Computed values

Crystal & Space group & Case & Theory & Remark & Result \\
\hline
hR24-WB3 & R-3m & C substituting for B, 1 in 24 & PET-MAD-S 1.6 (machine-learned potential) & - & substitution energy 1.49 eV \\
Al₈Ni₂Pt₃AgIr₂ & Amm2 & - & PET-OMat-S (machine-learned potential) & doubtful: it relaxed to a cell whose proportions differ from the given one's by over 8% & volume 14.2 Å³/atom \\
Al₂IrTi & - & film with its surfaces parallel to the (100) planes, approximately 8 Å thick & LDA & - & work function 4.50 eV \\
OsLiCl₆ & C2/m & neutral antisite Li on the Os sublattice (Li_Os), 32-atom supercell, referenced to the pure elements & LDA & doubtful: it includes the strain energy of another functional's geometry & formation energy 1.16 eV \\
LaPd4In2 & I4/mmm & - & rSCAN & - & density of states within about 0.4 eV of the Fermi level 0.408 states/eV per atom \\
Pd₂WNbSi₂ & P2₁/m & - & PBEsol+DMFT & - & largest lasting moment of a d shell in the paramagnet 0.111 μB; largest instantaneous moment of a d shell 1.733 μB; mass enhancement of the quasiparticles 1.052 \\
SnHgAg₂SSe₃ & Cm & Ga on the Hg site (Ga_Hg), on 1 of 4 sublattice sites & MS1 & - & calculated gap between filled and empty levels 0.000 eV \\
Ga₂AuPt & P3̄m1 & Ag on the Au site (Ag_Au), on 1 of 9 sublattice sites & r2SCAN & - & lattice constant a 3.921 Å; lattice constant c 5.394 Å; mean distance from the doped site to its 8 nearest neighbours 2.741 Å; change in volume per atom 0.114 % \\